When a sheet of MoReSe4 is calculated with r²SCAN, the density of states within about 0.2 eV of the Fermi level is 0.462 states/eV per atom. When TaNbC2 in P-6m2 (constrained to the TaNbN2 lattice) is calculated with RPBE, the density of states within about 0.2 eV of the Fermi level is 0.771 states/eV per atom and the mean Fermi velocity is 3.732 10⁵ m/s. When NbWSe3Te in P3m1 (ε_biax = +3% in the (0001) plane, all other strains zero) is calculated with PBE+D3(BJ), the density of states within about 0.2 eV of the Fermi level is 0.553 states/eV per atom, the energy relative to the unstrained cell is 20.60 meV/atom and the mean in-plane stress, positive in tension is 5.156 GPa. When Nb4TiCN4 in R3m (at 5 GPa) is calculated with LDA, the density of states within about 0.2 eV of the Fermi level is 0.436 states/eV per atom.